First-principles data

[DFT (r2SCAN)] BeW2O7 in Pnn2: net spin moment = 0.00 μB/atom